DFT results

Crystal & Space group & System & Method & Calculated direct band gap [eV] \\
\hline
SnGeSi2O8 & Pm & -2% biaxial strain in the (010) plane & HSE06@PBE & 4.147 \\